First-principles data

V₃Co in Pm3̄n, No. 223; PBEsol; crystallographic density D_x: 7.269 g/cm^3; average nearest-neighbor distance: 2.363 angstrom; cell parameter a: 4.591 angstrom; average distance from the Co site to its 12 nearest neighbors: 2.566 angstrom; vs observed: a = 4.676 Å (A15)